First-principles data

When O_i point defect near the SiO<sub>2</sub>-on-Si<sub>3</sub>N<sub>4</sub> interface (5.5 Å into the amorphous SiO2 from interface 1, bonded to 2 Si at charge 0, bonded to 2 Si at charge -2) is calculated with TASK (remark: one site in one model; a metastable level in HSE06; the defect moves or rebonds away from this site; the same calculation in HSE06 missed its lab check), the transition level above valence band of amorphous Si3N4 (0/-1) is 0.98 eV.